First-principles data

With r2SCAN meta-GGA, we obtain for an added Na atom in a-Ru$_{37}$Ta$_{37}$N$_{26}$ (relaxed from the largest voids, mean over sites) (remark: a learned potential made the glass) a Bader charge of Na (at the easiest hop's saddle) of 0.78 e, a Bader volume of Na (at the easiest hop's saddle) of 7.1 Å³, a magnetic moment of Na (at the easiest hop's saddle) of 0.0 μB and a distance from Na to its nearest atom (at the easiest hop's saddle) of 2.22 Å. Calculations on isolated Na atom on free-standing monolayer h-BN with a tetravacancy (one N and its 3 neighbours removed) whose 6 rim sites are occupied by O (where it lands) with r2SCAN+rVV10 yield a Bader charge of Na of 0.82 e, a Hirshfeld moment of Na of 0.24 μB, a net spin moment of 1 μB, a shortest Na-O distance of 2.54 Å and a shortest Na-B distance of 2.95 Å. Calculations on Na$_{\mathrm{Ir}}$ in iridium (Ir) [Fm-3m] with r2SCAN meta-GGA yield a Bader charge of Na of 0.76 e, a magnetic moment of Na of 0.0 μB, a relaxation volume of 1.0 Å³ and a shortest Na-Ir distance of 2.74 Å. Calculations on an extra Na atom in amorphous Ta36Si14N50 (relaxed from the largest voids, mean over sites) with r2SCAN meta-GGA (remark: a learned potential made the glass) yield a Bader charge of Na (at the easiest hop's saddle) of 0.81 e, a Bader volume of Na (at the easiest hop's saddle) of 6.9 Å³, a magnetic moment of Na (at the easiest hop's saddle) of 0.0 μB and a distance from Na to its nearest atom (at the easiest hop's saddle) of 2.14 Å. With r2SCAN meta-GGA, we obtain for an added Na atom in a-Ta$_{2}$N (relaxed from the largest voids, mean over sites) (remark: a learned potential made the glass) a Bader charge of Na (at rest) of 0.78 e, a Bader volume of Na (at rest) of 6.7 Å³, a magnetic moment of Na (at rest) of 0.0 μB and a distance from Na to its nearest atom (at rest) of 2.17 Å. With r2SCAN (VASP), we obtain for interstitial Na at the (110) antiphase boundary in gallium(III) antimonide (GaSb) [F-43m] (charge +1) a Bader charge of Na (on the lowest site in the fault) of 0.8 e, a shortest Na-Ga distance (on the lowest site in the fault) of 2.756 Å, a Bader charge of Na (far from the fault) of 0.8 e and a shortest Na-Ga distance (far from the fault) of 2.796 Å. With r2SCAN meta-GGA, we obtain for Na_Zn at the (111) intrinsic stacking fault in zinc monoselenide (ZnSe) [F-43m] (charge -1) a Bader charge of Na (on the site nearest the fault plane) of 0.82 e, a distance from Na to its nearest atom (on the site nearest the fault plane) of 2.672 Å, a Bader charge of Na (far from the fault) of 0.82 e and a distance from Na to its nearest atom (far from the fault) of 2.664 Å. Calculations on Sc-site Na in cubic Al₃Sc [No. 221] with r2SCAN meta-GGA yield a Bader charge of Na of 0.76 e, a magnetic moment of Na of 0.0 μB, a relaxation volume of 4.2 Å³ and a shortest Na-Al distance of 2.90 Å.